With optB86b-vdW on r2SCAN geometries, we obtain for solute Ge atoms in rhodium aluminide [Pm-3m, #221] (rich limits from the elemental reference phases or the onset of spontaneous vacancy formation, neglecting secondary compound phases) (remark: the same calculation in r2SCAN missed its lab check; this route is in doubt) an equilibrium activation energy of diffusion by Rh vacancies, from its most stable site (Rh-rich) of 8.53 eV, an equilibrium activation energy of diffusion by Al vacancies, from its most stable site (Rh-rich) of 1.71 eV, an equilibrium activation energy of diffusion by Rh vacancies, from its most stable site (Al-rich) of 3.34 eV and an equilibrium activation energy of diffusion by Al vacancies, from its most stable site (Al-rich) of 3.44 eV.
Calculations on dissolved Fe in RhSi [Pnma] (rich limits set by the pure elements or spontaneous vacancies, ignoring other compounds) with RPBE on r2SCAN geometries (remark: the same calculation in r2SCAN missed its lab check; this route is in doubt) yield an equilibrium activation energy of diffusion by Rh vacancies, from its most stable site (Rh-rich) of 5.26 eV and an equilibrium activation energy of diffusion by Rh vacancies, from its most stable site (Si-rich) of 3.45 eV.